amorphous InGaZnO4 (cooled at 270 K/ps), O atom (bonded to 1 Ga and 2 Zn at 1.84 to 1.92 Å), defect-free, quenched sample 1 by r2SCAN with semicore states (remark: such values missed their lab check; a learned potential made the glass) => C_Q(¹⁷O) 4.82 MHz
amorphous indium zinc oxide with an atomic In:Zn ratio of 1:2, O atom (bonded to 1 In and 3 Zn; 3.37 Å from the defect) at an O vacancy (charge 0; the missing O was bonded to 2 In and 2 Zn; nearest metals In at 2.0 Å, Zn at 2.0 Å, Zn at 2.1 Å, In at 2.4 Å and Zn at 3.4 Å) by HSE06 on r2SCAN geometries (remark: such values missed their lab check; a learned potential made the glass; it may ionize in a larger cell) => C_Q(¹⁷O) 1.45 MHz
amorphous In-Ga-Zn oxide (In:Ga:Zn = 2:1:1), O atom (bonded to 3 In; 3.14 Å from the defect) at an O vacancy holding one H (charge -1; as H on metal; the missing O was bonded to 3 In and 1 Zn; nearest metals Ga at 1.6 Å, In at 1.7 Å, In at 2.4 Å, Zn at 3.0 Å and In at 3.6 Å) by HSE06 on r2SCAN geometries (remark: such values missed their lab check; a learned potential made the glass; metals trap two of the electrons, and in HSE06 such forms are almost never as stable as charge +1) => C_Q(¹⁷O) 4.26 MHz
amorphous InGaZnO_x (In/Ga/Zn molar ratio 2/2/1), O atom (neighbours Ga at 1.84 Å (which has 4 O), Zn at 1.88 Å (4 O), In at 2.13 Å (5 O); 3.94 Å from the defect) at interstitial H (charge -1; as H on metal; nearest metals Zn at 1.7 Å, Ga at 1.7 Å, Ga at 3.1 Å, Ga at 3.4 Å and Zn at 3.5 Å) by HSE06 on r2SCAN geometries (remark: such values missed their lab check; a learned potential made the glass; usually not the lowest form at this charge) => C_Q(¹⁷O) 3.86 MHz, ηQ 0.43
amorphous InGaZnO_x (In/Ga/Zn molar ratio 1/3/2), O atom (bonded to 2 Ga and 1 Zn; 3.84 Å from the defect) at an O vacancy holding two H (charge 0; as two H on metals; the missing O was bonded to 2 In and 1 Ga; nearest metals In at 1.8 Å, Ga at 1.8 Å, In at 2.3 Å, Ga at 3.1 Å and Ga at 3.2 Å) by r2SCAN (remark: such values missed their lab check; a learned potential made the glass) => C_Q(¹⁷O) 5.36 MHz, ηQ 0.49
amorphous In-Ga-Zn oxide (In:Ga:Zn = 5:1:6), O atom (bonded to 3 In and 1 Zn; 3.32 Å from the defect) at an O vacancy holding one H (charge +1; as H on metal; the missing O was bonded to 2 In and 2 Zn; nearest metals Zn at 2.0 Å, In at 2.3 Å, Zn at 2.4 Å, In at 2.5 Å and Zn at 2.9 Å) by r2SCAN (remark: such values missed their lab check; a learned potential made the glass) => C_Q(¹⁷O) -2.26 MHz, ηQ 0.55
amorphous In₂O₃ (a-In₂O₃), O atom (neighbours In at 2.08 Å (which has 5 O), In at 2.09 Å (6 O), In at 2.21 Å (5 O); 3.61 Å from the defect) at an O vacancy (charge 0; the missing O was bonded to 3 In; nearest metals In at 1.9 Å, In at 2.4 Å, In at 3.1 Å, In at 3.7 Å and In at 3.8 Å) by LAK on r2SCAN geometries (remark: such values missed their lab check; a learned potential made the glass; the structure isn't a minimum in HSE06; it may ionize in a larger cell; includes a lasting rearrangement of the glass) => C_Q(¹⁷O) 4.30 MHz, ηQ 0.41
amorphous In-Ga-Zn oxide (In:Ga:Zn = 4:1:1), O atom (bonded to 4 In; 3.62 Å from the defect) at an O vacancy (charge 0; the missing O was bonded to 4 In; nearest metals In at 1.6 Å, In at 2.0 Å, In at 2.2 Å, In at 2.6 Å and Ga at 3.7 Å) by LAK on r2SCAN geometries (remark: such values missed their lab check; a learned potential made the glass; it may ionize in a larger cell; the sign means little, as η is near 1) => C_Q(¹⁷O) -0.80 MHz
amorphous In-Ga oxide (In:Ga = 1:1), O atom (bonded to 1 In and 2 Ga; 2.25 Å from the defect) at interstitial H (charge -1; as H on metal; nearest metals Ga at 1.7 Å, Ga at 2.2 Å, In at 2.3 Å, In at 2.9 Å and Ga at 3.1 Å) by HSE06 on r2SCAN geometries (remark: such values missed their lab check; a learned potential made the glass; usually not the lowest form at this charge; includes a lasting rearrangement of the glass) => C_Q(¹⁷O) 6.00 MHz
amorphous InGaZnO_x (In/Ga/Zn molar ratio 4/2/3), O atom (bonded to 2 In and 2 Ga at 1.98 to 2.40 Å), melt-quench model no. 3, without defects by r2SCAN (remark: such values missed their lab check; a learned potential made the glass) => C_Q(¹⁷O) -2.53 MHz, ηQ 0.47
amorphous In-Ga-Zn oxide (In:Ga:Zn = 3:2:1), O atom (bonded to 1 In, 2 Ga and 1 Zn; 3.68 Å from the defect) at an O vacancy holding one H (charge +1; as H on metal; the missing O was bonded to 2 In and 1 Zn; nearest metals In at 1.9 Å, Zn at 2.3 Å, In at 2.6 Å, Ga at 2.9 Å and Ga at 3.3 Å) by LAK on r2SCAN geometries (remark: such values missed their lab check; a learned potential made the glass; includes a lasting rearrangement of the glass) => C_Q(¹⁷O) 3.12 MHz
amorphous In-Ga-Zn oxide (In:Ga:Zn = 1:4:1), O atom (bonded to 1 In and 2 Ga at 1.83 to 2.15 Å), defect-free, quenched sample 2 by r2SCAN with semicore states (remark: such values missed their lab check; a learned potential made the glass) => C_Q(¹⁷O) 4.90 MHz
amorphous In-Ga-Zn oxide (In:Ga:Zn = 1:3:6), O atom (bonded to 1 Ga and 2 Zn; 2.67 Å from the defect) at interstitial H (charge -1; as H on metal; nearest metals Zn at 1.6 Å, Ga at 2.4 Å, Zn at 2.8 Å, Zn at 2.9 Å and Zn at 3.0 Å) by r2SCAN (remark: such values missed their lab check; a learned potential made the glass; usually not the lowest form at this charge) => C_Q(¹⁷O) 4.40 MHz, ηQ 0.59
amorphous indium zinc oxide with an atomic In:Zn ratio of 1:1, O atom (bonded to 2 In and 2 Zn at 2.06 to 2.41 Å), melt-quench model no. 1, without defects by HSE06 on r2SCAN geometries (remark: such values missed their lab check; a learned potential made the glass) => C_Q(¹⁷O) -1.49 MHz
amorphous indium gallium oxide with an atomic In:Ga ratio of 1:5, O atom (bonded to 3 Ga; 3.94 Å from the defect) at interstitial H (charge +1; as a hydroxyl; nearest metals Ga at 2.4 Å, Ga at 2.5 Å, In at 2.5 Å, Ga at 2.8 Å and Ga at 2.9 Å) by LAK on r2SCAN geometries (remark: such values missed their lab check; a learned potential made the glass) => C_Q(¹⁷O) 5.83 MHz
amorphous Ga₂O₃ (a-Ga₂O₃), O atom (bonded to 3 Ga; 3.01 Å from the defect) at an O vacancy (charge +2; the missing O was bonded to 3 Ga; nearest metals Ga at 2.4 Å, Ga at 2.5 Å, Ga at 2.6 Å, Ga at 3.5 Å and Ga at 3.5 Å) by r2SCAN (remark: such values missed their lab check; a learned potential made the glass; includes a lasting rearrangement of the glass) => C_Q(¹⁷O) 5.16 MHz, ηQ 0.30
amorphous gallium zinc oxide with an atomic Ga:Zn ratio of 1:2, O atom (bonded to 3 Ga at 1.87 to 1.94 Å), melt-quench model no. 1, without defects by r2SCAN (remark: such values missed their lab check; a learned potential made the glass) => C_Q(¹⁷O) 4.32 MHz, ηQ 0.33
amorphous In-Ga-Zn oxide (In:Ga:Zn = 3:1:1), O atom (bonded to 2 In and 2 Zn; 3.94 Å from the defect) at interstitial H (charge -1; as H on metal; nearest metals Zn at 1.7 Å, In at 1.9 Å, Zn at 2.5 Å, Ga at 3.0 Å and In at 3.1 Å) by HSE06 on r2SCAN geometries (remark: such values missed their lab check; a learned potential made the glass; usually not the lowest form at this charge) => C_Q(¹⁷O) -2.45 MHz
amorphous indium gallium oxide with an atomic In:Ga ratio of 1:2, O atom (bonded to 2 In and 1 Ga; 1.64 Å from the defect) at an O vacancy (charge +2; the missing O was bonded to 1 In and 2 Ga; nearest metals Ga at 1.7 Å, Ga at 1.9 Å, In at 2.2 Å, In at 3.2 Å and Ga at 3.5 Å) by HSE06 on r2SCAN geometries (remark: such values missed their lab check; a learned potential made the glass) => C_Q(¹⁷O) 5.07 MHz
amorphous In-Zn oxide (In:Zn = 5:1), O atom (bonded to 3 In and 1 Zn; 3.10 Å from the defect) at interstitial H (charge -1; as H on metal; nearest metals Zn at 1.6 Å, In at 1.9 Å, In at 2.9 Å, Zn at 3.1 Å and In at 3.5 Å) by HSE06 on r2SCAN geometries (remark: such values missed their lab check; a learned potential made the glass; usually not the lowest form at this charge) => C_Q(¹⁷O) 1.31 MHz
amorphous gallium zinc oxide with an atomic Ga:Zn ratio of 5:1, O atom (bonded to 2 Ga and 1 Zn; 3.50 Å from the defect) at an O vacancy (charge 0; the missing O was bonded to 2 Ga and 1 Zn; nearest metals Ga at 1.6 Å, Ga at 1.8 Å, Zn at 2.5 Å, Ga at 3.0 Å and Ga at 3.3 Å) by HSE06 on r2SCAN geometries (remark: such values missed their lab check; a learned potential made the glass) => C_Q(¹⁷O) 5.46 MHz
amorphous InGaZnO_x (In/Ga/Zn molar ratio 1/1/2), O atom (bonded to 1 In, 1 Ga and 1 Zn; to 1 In, 1 Ga and 2 Zn without the defect; 3.14 Å from the defect) at interstitial H (charge +1; as a hydroxyl; nearest metals Zn at 2.2 Å, Zn at 2.5 Å, Zn at 2.5 Å, In at 2.7 Å and Zn at 3.1 Å) by LAK on r2SCAN geometries (remark: such values missed their lab check; a learned potential made the glass) => C_Q(¹⁷O) 3.74 MHz
amorphous In-Ga-Zn oxide (In:Ga:Zn = 10:1:1), O atom (bonded to 3 In at 2.00 to 2.15 Å), defect-free, quenched sample 1 by HSE06 on r2SCAN geometries (remark: such values missed their lab check; a learned potential made the glass) => C_Q(¹⁷O) 5.29 MHz
amorphous InGaZnO_x (In/Ga/Zn molar ratio 3/1/2), O atom (bonded to 2 In and 2 Zn; 3.08 Å from the defect) at an O vacancy holding one H (charge +1; as H on metal; the missing O was bonded to 1 In, 1 Ga and 2 Zn; nearest metals Zn at 2.0 Å, Zn at 2.0 Å, In at 2.5 Å, Ga at 2.9 Å and Ga at 3.2 Å) by HSE06 on r2SCAN geometries (remark: such values missed their lab check; a learned potential made the glass; the sign means little, as η is near 1) => C_Q(¹⁷O) 1.54 MHz
amorphous InGaZnO_x (In/Ga/Zn molar ratio 2/1/2), O atom (bonded to 3 In and 1 Zn; 2.59 Å from the defect) at interstitial H (charge -1; as a hydroxyl; nearest metals Ga at 2.3 Å, In at 2.4 Å, Zn at 2.7 Å, In at 2.7 Å and Zn at 2.8 Å) by HSE06 on r2SCAN geometries (remark: such values missed their lab check; a learned potential made the glass; it may ionize in a larger cell; metals trap two of the electrons, and in HSE06 such forms are almost never as stable as charge +1) => C_Q(¹⁷O) 2.31 MHz
amorphous InGaZnO_x (In/Ga/Zn molar ratio 1/2/1), O atom (bonded to 1 Ga and 2 Zn; 3.62 Å from the defect) at an O vacancy (charge +2; the missing O was bonded to 1 In, 2 Ga and 1 Zn; nearest metals Ga at 2.4 Å, Zn at 2.5 Å, In at 2.5 Å, Ga at 2.8 Å and Ga at 3.6 Å) by r2SCAN (remark: such values missed their lab check; a learned potential made the glass) => C_Q(¹⁷O) 5.73 MHz, ηQ 0.27